Simulation summary

According to HISS, a Nb(Hf)-H(i) pair in monoclinic hafnium oxide in #14 (overall spin moment 0 μB when the defect charge is 0, 1 μB when it is -1) has a mass-weighted displacement ΔQ between the charge states (0/-1) of 1.65 amu^½ Å and a largest displacement of an atom between the charge states (0/-1) of 0.16 Å.
At the HSE06 level, an O(i)-O(i) pair in β-silicon nitride (M_tot = 0 μ_B at q = 0, M_tot = 1 μ_B at q = -1, metastable state at q = -1) shows a mass-weighted displacement ΔQ between the charge states (0/-1) of 2.75 amu^½ Å and a largest displacement of an atom between the charge states (0/-1) of 0.43 Å.
At the DD-r2SCAN level, a Cr(Al) center in rhombohedral lanthanum aluminate in #167 (overall spin moment 2 μB when the defect charge is +1, 3 μB when it is 0) shows a mass-weighted displacement ΔQ between the charge states (+1/0) of 1.57 amu^½ Å and a largest displacement of an atom between the charge states (+1/0) of 0.09 Å.
At the HISS level, a N(i) center in c-boron nitride (overall spin moment 1 μB when the defect charge is 0, 0 μB when it is -1) shows a mass-weighted displacement ΔQ between the charge states (0/-1) of 0.64 amu^½ Å and a largest displacement of an atom between the charge states (0/-1) of 0.07 Å.
At the HSE06 level, an interface-adjacent In vacancy in the Al2O3/In0.5Ga0.5As(001) heterostructure with a cation-terminated In0.5Ga0.5As surface (0.3 Å deep in In0.5Ga0.5As from its bottom cation-terminated (001) interface with Al2O3 (interface 2), site with 2 As and 3 O nearest neighbors) (remark: one site in one model; one charge is only metastable; includes a wider rearrangement of the stack; not converged with the cell's size; this method missed its lab check; includes rebonding) shows a mass-weighted displacement ΔQ between the charge states (-1/-3) of 16.8 amu^½ Å.
According to r2SCAN, Zn on Cu's site in Cu2O in Pn-3m (net spin 0 μB at charge +1 and 1 μB at charge 0) has a mass-weighted displacement ΔQ between the charge states (+1/0) of 7.60 amu^½ Å and a largest displacement of an atom between the charge states (+1/0) of 0.67 Å.
According to HSE06, the O interstitial at the a-SiO2/a-InGaZnO4 interface, structural model 2 (4.0 Å deep in a-InGaZnO4 from interface 2, coordination 2 In + 1 Zn (q = +1), 2 In + 1 Zn (q = -2)) (remark: one site in one model; the glass itself may hold the carrier; the defect moves or rebonds away from this site; not converged with the cell's size; this method missed its lab check; includes rebonding) has a mass-weighted displacement ΔQ between the charge states (0/-2) of 17.4 amu^½ Å.
At the r2SCAN level, an Y(Zr) center in ordered Hf0.5Zr0.5O2 in #7 (overall spin moment 1 μB when the defect charge is 0, 0 μB when it is -1) (remark: the same atoms are lower as another defect) shows a mass-weighted displacement ΔQ between the charge states (0/-1) of 2.30 amu^½ Å and a largest displacement of an atom between the charge states (0/-1) of 0.14 Å.
At the HISS level, a Zr(Mg) center in rock-salt magnesium oxide (overall spin moment 0 μB when the defect charge is +2, 1 μB when it is +1) shows a mass-weighted displacement ΔQ between the charge states (+2/+1) of 1.11 amu^½ Å and a largest displacement of an atom between the charge states (+2/+1) of 0.11 Å.
At the HSE06 level, V_O near the interfaces of a Hf0.5Zr0.5O2/SiO2 bilayer on Si(001) (1.1 Å into the amorphous Hf0.5Zr0.5O2 from interface 2, the first interface of SiO2 with Hf0.5Zr0.5O2, at a site bonded to 1 Hf + 2 Zr) (remark: one site in one model; not converged with the cell's size; a lower structure may be missing; this method missed its lab check; includes rebonding) shows a mass-weighted displacement ΔQ between the charge states (+2/0) of 14.1 amu^½ Å.
According to HISS, La on Zr's site in ZrSiO4 in I41/amd (net spin 2 μB at charge +1 and 1 μB at charge 0) has a mass-weighted displacement ΔQ between the charge states (+1/0) of 2.41 amu^½ Å and a largest displacement of an atom between the charge states (+1/0) of 0.18 Å.
According to r2SCAN, interstitial O in wurtzite ZnO in P63mc (net spin 1 μB at charge +1 and 0 μB at charge 0) (remark: one charge would lose its carrier to a band) has a mass-weighted displacement ΔQ between the charge states (+1/0) of 2.29 amu^½ Å and a largest displacement of an atom between the charge states (+1/0) of 0.21 Å.